Simulation summary

Si: the Si(001) surface with 1 B, 2 Cl and 2 H added, structure c315ea by PBEsol => energy from the start 0.50 eV